DFT results

Within one-shot HSE06 on r²SCAN+rVV10 orbitals and geometries, a slab model of the antipolar orthorhombic Pbca Hf0.5Zr0.5O2 (100) surface (free-standing, 6 cation layers) (10.0 × 5.2 × 5.1 Å cell setting, Hf/Zr ordered in alternate layers, substitutional NH on 2 O site(s) per 27 Å² of each surface) (remark: not checked against measurements; sensitive to the arrangement of H; the k-mesh can miss a band edge) is found to have an average bulk-based EA of the two surfaces of 1.35 eV.
an unsupported (111) nanosheet comprising 5 cationic layers of m-HfO2 (P21/c) (bare 1×2 slab) was studied in one-shot HSE06 on r²SCAN+rVV10 orbitals and geometries (remark: not checked against measurements; the k-mesh can miss a band edge), where its average bulk-based EA of the two surfaces equals 2.35 eV.
a vacuum-separated ZrO2 (110) slab containing 6 cation planes and constructed from the tetragonal structure (space group P42/nmc) (indices for (a, b, c) = (3.6, 3.6, 5.2) Å, 1 H2O(ads) per 26 Å² on each side) was studied in r²SCAN+rVV10 (remark: not checked against measurements; it may have no barrier to the lower form; sensitive to the arrangement of H; only metastable; the k-mesh can miss a band edge), where its electron affinity χ referenced to the bulk CBM on the side with the higher vacuum level equals 2.62 eV and its electron affinity E_vac − E_C (bulk E_C, lower of the two faces' vacuum levels) equals 2.53 eV.
anatase TiO2 (001) (bulk I41/amd, free-standing slab, 6 cation layers) (2×2 supercell, 6 H2O adsorbed on each surface per 57 Å² cell) was studied in r²SCAN+rVV10 (remark: not checked against measurements; some molecules are loosely bound and turn easily; sensitive to the arrangement of H; the k-mesh can miss a band edge), where its electron affinity χ referenced to the bulk CBM on the side with the higher vacuum level equals 3.79 eV and its electron affinity E_vac − E_C (bulk E_C, lower of the two faces' vacuum levels) equals 3.72 eV.